According to PBE+D4, a freestanding sheet of InTe has a formation energy of -0.19 eV atom⁻¹.